AlN, layered hexagonal, buckling suppressed by constraint, cation-site dopants Zn (8.33%) and Zr (8.33%) (lattice-matched in plane to wurtzite (0001), biaxially strained by 0%, one SQS supercell (Al₄₀Zn₄Zr₄N₄₈)) was studied in DFT (PBEsol) (remark: not checked against measurements), where its energy above the wurtzite film equals 320.8 meV per formula unit.